(010)-oriented orthorhombic Mg2YNi surface [Cmcm], 9.9 Å slab by r²SCAN -> ⟨dNN⟩ 2.705 angstrom, film thickness measured between the outermost atomic centers 8.611 angstrom, closest atom–atom distance 2.666 angstrom
(100)-oriented tetragonal MoAl surface [P4/nmm], 4.8 Å slab by r²SCAN+SOC -> surface formation energy 2.8 J/m^2